First-principles data

crystal	symmetry	theory	result
GaInSTe	P$\bar{3}$m1, trigonal	BEEF-vdW	isotropic shear modulus μ (Hill approximation) 9.26 GPa; Young's modulus (Voigt–Reuss–Hill average) 23.24 GPa; elastic stiffness coefficient c$_{11}$ 49.34 GPa; elastic stiffness coefficient c$_{12}$ 17.52 GPa; elastic stiffness coefficient c$_{13}$ 3.89 GPa; elastic stiffness coefficient c$_{33}$ 17.35 GPa
NbLaS$_{4}$	C2/c, monoclinic	MS1	volume per atom 23.8 Å³ per atom